First-principles data

We ran PBEsol on HSE06 geometries on the carbon interstitial (C_i) in m-zirconium dioxide (charge +1, spin 1/2, about C1 symmetry, nucleus: Zr with 7 O at 2.04 to 2.26 Å, 3.02 Å from the atom with the most spin) (remark: this charge is never the stable one; the isotropic part lacks core polarization) and found that its b(⁹¹Zr) (axial hf coupling, A∥ = a + 2b) is -2.83 MHz.